Simulation summary

polar orthorhombic (Pca21) HfO2 with Ba on 3.12% of the cation sites and compensating vacancies on 1.56% of the O sites (biaxially strained (+1%) (111) film, one Hf31BaO63 special quasi-random supercell, monodomain state, direction 1 the long axis and direction 3 the polar axis, with P measured from fluorite) was studied in r2SCAN+rVV10, where its clamped-ion e33 equals 0.58 C m⁻², its ionic contribution to the piezoelectric coefficient e33 equals -1.94 C m⁻² and its clamped-ion elastic modulus C33 equals 429 GPa.
Within r2SCAN+rVV10, wz-AlN:Zn,Si with 8.33% Zn and 8.33% Si as percentages of all cation sites ((0001) film, equibiaxial strain -2%, one SQS realization (Al40Zn4Si4N48), single polarization domain) is found to have a clamped-ion e33 of -0.57 C m⁻², an ionic contribution to the piezoelectric coefficient e33 of 1.64 C m⁻² and a clamped-ion elastic modulus C33 of 527 GPa.
polar orthorhombic (Pca21) ZrO2 with Mg on 3.12% of the cation sites and compensating vacancies on 1.56% of the O sites ((111) film at -1% biaxial strain, one quasi-random Zr31MgO63 cell, single domain, axis 1 the long one and 3 along the polarization as counted from fluorite) was studied in r2SCAN+rVV10, where its clamped-ion e33 equals 0.62 C m⁻², its ionic contribution to the piezoelectric coefficient e33 equals -2.33 C m⁻² and its clamped-ion elastic modulus C33 equals 426 GPa.
Within r2SCAN+rVV10, wurtzite AlN with 8.33% Gd on the cation sublattice ((0001) film, equibiaxial strain -1%, one SQS realization (Al44Gd4N48), single polarization domain) is found to have a clamped-ion e33 of -0.54 C m⁻², an ionic contribution to the piezoelectric coefficient e33 of 1.95 C m⁻² and a clamped-ion elastic modulus C33 of 455 GPa.